GaNOZn (Pca21, no. 29) by HSE06 -> calculated Eg 2.7 eV
Fe2GeO4 (Fd-3m), start: r²SCAN+U by DFT (r2SCAN+U) -> band gap of the r2SCAN+U starting point for G0W0 1.20 eV
CuPt-ordered In2SbAs (R3m) by r2SCAN+rVV10 -> K0 51 GPa
GeNi3Y4 (Pmm2, no. 25) by r²SCAN -> degree of current spin polarization (negative when minority-spin dominated) 0.00 %, ωp,min over all directions 1.70 eV, ħω_p (largest principal component) 3.45 eV, ρλ product 20.4 10⁻¹⁶ Ω m², best-axis ρλ product 15.5 10⁻¹⁶ Ω m², resistivity × electron MFP, worst axis 51.2 10⁻¹⁶ Ω m²
Ba2CuGa (0001) surface (R3m, no. 160) by r²SCAN -> r2SCAN energy change on adsorption of NH3 without dissociation -0.47 eV
BiNa2O3 (C2/c, no. 15) by r²SCAN -> calculated Eg 0.0 eV
GaHf4N2 (Cmcm, no. 63) by PBEsol -> ΔEf -1.3 eV/atom
B2Na2O6Pb (R-3, no. 148) by HSE06 -> calculated minimum direct energy gap 3.86 eV
ferroelectric perovskite CdO3Ti (Pna21, no. 33), ion: O, by: vacancy, directions: 1 by a learned potential (on structures that it relaxed and DFT didn't) -> O vacancy migration barrier along the lowest-energy path (machine-learning potential) 0.53 eV
O5Sc2Zn2 (R3m, no. 160) by r²SCAN -> K0 161 GPa
monoclinic O4SiSr2 by DD-RSH-CAM with spin-orbit coupling -> calculated Eg 8.3 eV
double perovskite Ba2MoO6Zn by derived from HSE06, and from the study of doping limits (r2SCAN, against HSE06's band edges) -> width of the Fermi-level window between the doping limits 2.17 eV